Formula  Case  Theory  Final length of the Si-C bond formed in the reaction [Å]  Final length of the Si-H bond formed in the reaction [Å]
otherwise H-capped (11-20) surface of the 4H polytype of SiC  reaction SiH2(g) + CH3* → CH2(SiH3)* (insertion in a surface bond) at a surface Si atom, next to one H-capped C atom, supercell area 1.07 nm²  r2SCAN+rVV10  1.87  1.48